Simulation summary

Within HSE06, a neutral Sn interstitial in Mg6Sn5Bi in C2/m (24-atom cell) is found to have a density of electronic states g(E) within roughly 0.4 eV on either side of the Fermi level of 0.347 states/eV per atom. Within r2SCAN, Ba substituting for La in LaIrAl6 in P4/mmm (1 in 4) is found to have a density of electronic states g(E) within roughly 0.4 eV on either side of the Fermi level of 0.316 states/eV per atom.